DFT results

compound, system, theory, remark, result
process SnH₂(C₂H₄)(g) + e⁻ → SnH(C₂H₄)(g) + H⁺(g) + 2e⁻, -, CCSD(T)//ωB97X-D3(BJ), not checked against measurements, 0 K thermochemical threshold energy 16.22 eV
single interstitial Sc atom in a-InGaZnO₄, "charge +3, Fermi level at mid-gap, mean over cells' lowest sites", r²SCAN, not checked against measurements; a learned potential made the glass, E_sol (ref. bulk Sc) -7.88 eV; solution energy relative to a free Sc atom -11.88 eV
aqueous cleavage of the Ge-N bond of Ge(OH)3-NHGeH3 (a cluster model of germanium oxynitride) by HF, "3 further explicit waters, etchant at 1 mol/L, associative path", ωB97M-V/SMD//B3LYP-D4, this method missed its lab check, free energy of the pre-reaction complex with respect to the isolated reactants at 25 °C 5.3 kJ/mol; G(TS1) − G(separated reactants) for Ge–F formation at 25 °C 12.6 kJ/mol; Gibbs energy of the addition intermediate at 25 °C measured from the isolated reactants -34.0 kJ/mol; Gibbs free energy of TS2 (Ge–N bond cleavage) relative to the separated reactants at 25 °C 7.6 kJ/mol; ΔG of the product complex vs. separated reactants (25 °C) -40.4 kJ/mol
"hydroxylated MgO(111), with 13.1 bridging OH per nm²", "band of the O-H stretch of weakly hydrogen-bonded OH bonded to three Mg (one mode per cell) at the reacting site after the step O-H* + MoO2Cl2 → O-MoO2Cl* + HCl, 0.9 nm² cell", PBEsol, "not checked against measurements; the product may have lower forms; rough, from few k-points", "infrared intensity per cell, sum of the two in-plane polarizations 48 km/mol"
"polar orthorhombic (Pca21) HfO2 with Y on 12.5% of the cation sites and compensating vacancies on 3.12% of the O sites, with the dopants clustered on neighbouring sites", "stress-free, Hf28Y4O62 cell, single domain, axis 1 the long one and 3 along the polarization as counted from fluorite", r²SCAN, not checked against measurements, C11 318 GPa; C22 398 GPa; C33 388 GPa; C23 139 GPa; C13 93 GPa; C12 144 GPa
Si (Fd-3m) with Al on 0.463% of the Si sites (2.3×10²⁰ cm⁻³), "periodic array of neutral dopants, at the undoped r2SCAN lattice, no spin-orbit coupling", TASK on r2SCAN geometries, the same calculation in HSE06 missed its lab check, optical effective mass of holes m*_opt 0.315 m_e; intraband plasma frequency 1.00 eV
amorphous In-Ga-Zn oxide (In:Ga:Zn = 1:4:1), "O atom (neighbours Ga at 1.80 Å (which has 3 O), Ga at 1.86 Å (4 O), In at 2.60 Å (6 O); 2.96 Å from the defect) at an O vacancy (charge +1; the missing O was bonded to 1 In and 2 Ga; nearest metals Ga at 1.8 Å, Ga at 1.9 Å, In at 2.2 Å, Ga at 3.0 Å and Ga at 3.2 Å)", LAK on r2SCAN geometries, not checked against measurements; a learned potential made the glass; this form is never the stable one in HSE06, ¹⁷O isotropic hyperfine coupling constant -31.2 MHz; smallest-magnitude principal component of the oxygen-17 hyperfine interaction -17.8 MHz; oxygen-17 principal hyperfine parameter A of intermediate magnitude -18.2 MHz; largest-magnitude principal value of the ¹⁷O hyperfine tensor -57.6 MHz
O vacancy in the near-interface region of crystalline monoclinic HfO₂(001) on amorphous SiO₂, "1.7 Å into the monoclinic HfO2 from interface 2, at a site bonded to 3 Hf", r²SCAN, one site in one model; the same calculation in HSE06 missed its lab check, (+1/0) charge transition level above the VBM of monoclinic HfO₂ 3.41 eV